Simulation summary

amorphous InGaZnO4 of low density (5.53 g/cm³), O atom (bonded to 2 In and 1 Ga; 2.47 Å from the defect) at interstitial H (charge -1; as a hydroxyl; nearest metals Zn at 2.5 Å, Zn at 2.5 Å, In at 2.6 Å, Ga at 2.7 Å and Ga at 2.9 Å) by r²SCAN (remark: not checked against measurements; a learned potential made the glass; metals trap two of the electrons, and in HSE06 such forms are almost never as stable as charge +1; without the cell's charged background, about 0.2 eV higher per unit of positive charge; with the core hole its sign may differ) → initial-state O 1s binding-energy shift (relative to its element's mean in the defect-free film) -0.38 eV, initial-state O 1s binding-energy shift (relative to the same atom without the defect) -0.27 eV